Computed values

When orthorhombic Si7P (Amm2) (middle impurity pair) is calculated with rSCAN (remark: doubtful: it includes the strain energy of another functional's geometry), the pair interaction energy E_int (negative values indicate attraction) is 0.082 eV. We ran PET-OMat-S (machine-learned potential) on triclinic Sr6Si4Sb7Se (P1) (two solute atoms near each other) and found that its pair interaction energy E_int (negative values indicate attraction) is 0.937 eV. When Mg16In2Al3Sn3 (P1) (far pair) is calculated with PET-MAD-S 1.6 (machine-learned potential), the pair interaction energy E_int (negative values indicate attraction) is -0.009 eV. We ran PET-OMat-S (machine-learned potential) on Ge3Sc6Sb6As2Te19 (P31m) (middle pair) (remark: doubtful: it includes the strain energy of another functional's geometry) and found that its pair interaction energy E_int (negative values indicate attraction) is 0.073 eV. We ran MACE-MPA-0 (machine-learned potential) on orthorhombic AlSn7Te8 (Fmm2) (two solute atoms near each other) and found that its pair interaction energy E_int (negative values indicate attraction) is -0.084 eV. We ran PET-OMat-S (machine-learned potential) on orthorhombic Y4Sc2In2SN7 (Imm2) (dopants on mutually distant sites) and found that its pair interaction energy E_int (negative values indicate attraction) is 0.270 eV. When Sn2Re2AsS7 (Cm) (far pair) is calculated with r²SCAN (remark: doubtful: it includes the strain energy of another functional's geometry), the pair interaction energy E_int (negative values indicate attraction) is 0.266 eV. When rhombohedral ordered Hf6AsS9.5Se1.5 (R3) (middle impurity pair) is calculated with MACE-MPA-0+D3(BJ) (machine-learned potential), the pair interaction energy E_int (negative values indicate attraction) is -0.033 eV. We ran PET-MAD-S 1.6 (machine-learned potential) on Ti2Sn2AsSe7 (P3m1) (middle pair) (remark: doubtful: it includes the strain energy of another functional's geometry) and found that its pair interaction energy E_int (negative values indicate attraction) is -0.057 eV. When Zr3Ti10Mo2N15 (C2/m) (far pair) is calculated with r²SCAN+SOC (remark: doubtful: it includes the strain energy of another functional's geometry), the pair interaction energy E_int (negative values indicate attraction) is -0.001 eV. We ran SevenNet-l3i5+D3(BJ) (machine-learned potential) on trigonal In5SiGa2Te2Se6 (P3m1) (two solute atoms near each other) and found that its pair interaction energy E_int (negative values indicate attraction) is -0.084 eV. We ran GGA-PBEsol on monoclinic Ge4CoSi11 (Cm) (two solute atoms near each other) (remark: doubtful: the reference from which the result counts may be unsound) and found that its pair interaction energy E_int (negative values indicate attraction) is -0.152 eV. We ran r²SCAN on monoclinic ordered Hg4.5Zn4.5PS8 (Cm) (two solute atoms near each other) (remark: doubtful: the reference from which the result counts may be unsound) and found that its pair interaction energy E_int (negative values indicate attraction) is 0.253 eV. When Ge3Si8P (Cm) (close pair) is calculated with GGA-PBE (remark: doubtful), the pair interaction energy E_int (negative values indicate attraction) is 0.080 eV. We ran DFT-LDA on hexagonal Sr3In6PbAs5 (P-62m) (middle impurity pair) (remark: doubtful: it includes the strain energy of another functional's geometry) and found that its pair interaction energy E_int (negative values indicate attraction) is -0.204 eV. When monoclinic Sn2Pt2S2SbSe5 (Cm) (dopants on mutually distant sites) is calculated with PET-MAD-S 1.6 (machine-learned potential) (remark: doubtful: it includes the strain energy of another functional's geometry), the pair interaction energy E_int (negative values indicate attraction) is 0.708 eV. We ran GGA-PBEsol on triclinic GeSn3PO7 (P1) (two solute atoms near each other) (remark: doubtful: it includes the strain energy of another functional's geometry) and found that its pair interaction energy E_int (negative values indicate attraction) is -2.301 eV. We ran GGA-PBE on triclinic GaGe8Si3 (P1) (middle impurity pair) (remark: doubtful) and found that its pair interaction energy E_int (negative values indicate attraction) is 0.003 eV. When AlGe10Si (P1) (close pair) is calculated with PET-MAD-S 1.6 (machine-learned potential), the pair interaction energy E_int (negative values indicate attraction) is 0.756 eV. We ran GGA-PBEsol on triclinic Ge3Si12P (P1) (two solute atoms near each other) (remark: doubtful) and found that its pair interaction energy E_int (negative values indicate attraction) is 0.464 eV. When monoclinic In2Ga2Al2Sb5As (Cm) (two solute atoms near each other) is calculated with GGA-PBEsol (remark: doubtful), the pair interaction energy E_int (negative values indicate attraction) is -0.220 eV. When a sheet of BC8 (middle impurity pair) is calculated with RPBE (remark: doubtful: it includes the strain energy of another functional's geometry), the pair interaction energy E_int (negative values indicate attraction) is 0.378 eV. We ran r²SCAN on CdPd5Au3In3Sn3 (P3) (middle pair) (remark: doubtful: the cell, or its vacuum, may be too small for this result) and found that its pair interaction energy E_int (negative values indicate attraction) is -0.082 eV. We ran Tersoff (force field) on a sheet of BC15 (two solute atoms near each other) and found that its pair interaction energy E_int (negative values indicate attraction) is 1.402 eV. When triclinic Ge3Si3SeN7 (P1) (middle impurity pair) is calculated with GGA-PBEsol, the pair interaction energy E_int (negative values indicate attraction) is -2.659 eV. We ran DFT-LDA on triclinic BiSi15 (P-1) (two solute atoms near each other) and found that its pair interaction energy E_int (negative values indicate attraction) is 0.141 eV. When monoclinic Sr8H8Br7Cl (C2/m) (two solute atoms near each other) is calculated with GGA-PBE, the pair interaction energy E_int (negative values indicate attraction) is 0.001 eV. When monoclinic Cd9TeSe8 (Cm) (two solute atoms near each other) is calculated with SevenNet-l3i5 (machine-learned potential), the pair interaction energy E_int (negative values indicate attraction) is 0.003 eV. When triclinic In3Al6CN8 (P1) (dopants on mutually distant sites) is calculated with r²SCAN+D4 (remark: doubtful: it includes the strain energy of another functional's geometry), the pair interaction energy E_int (negative values indicate attraction) is -0.066 eV. When Zr4Nb2CN5 (P3m1) (far pair) is calculated with AM05 (remark: doubtful: it includes the strain energy of another functional's geometry), the pair interaction energy E_int (negative values indicate attraction) is -0.522 eV. When triclinic In8O11N (P1) (dopants on mutually distant sites) is calculated with r²SCAN (remark: doubtful: the cells may differ in a second way, such as a distortion that only some of them made, so their differences needn't come from the stated change), the pair interaction energy E_int (negative values indicate attraction) is 0.192 eV. When triclinic Al2B12CN13 (P1) (dopants on mutually distant sites) is calculated with DFT-LDA (remark: doubtful: it includes the strain energy of another functional's geometry), the pair interaction energy E_int (negative values indicate attraction) is -0.541 eV.